When a (211) slab of niobium trialuminide (NbAl<sub>3</sub>) (I4/mmm, no. 139) (outer planes as cut: Al/Al/Al/Nb at depths of 0.0/0.4/0.8/1.3 Å, axes: 3.8 × 3.8 × 8.6 Å) is calculated with optB88-vdW//rev-vdW-DF2 (remark: not checked against measurements), the work function is 4.31 eV.

When the (10-11) surface of VSi2 (P6222) (outer planes as cut: VSi/V/VSi/Si at depths of 0.0/0.6/1.1/1.7 Å) is calculated with r2SCAN+rVV10//rev-vdW-DF2 (remark: not checked against measurements), the work function is 4.17 eV. When VSi2 (P6222) is measured, the work function is 3.2 eV (298 K).

When Co(0001) with 25% of its top-layer atoms replaced by Ni is calculated with RPBE (remark: the added element's arrangement is assumed), the work function is 4.71 eV.

We ran optB88-vdW//rev-vdW-DF2 on a (100) slab of zirconium disilicide (ZrSi<sub>2</sub>) (Cmcm, no. 63) (axes: 3.7 × 14.8 × 3.7 Å) (remark: not checked against measurements) and found that its work function is 4.57 eV. Measurements on ZrSi2 (Cmcm) find a work function of 3.8 eV (298 K).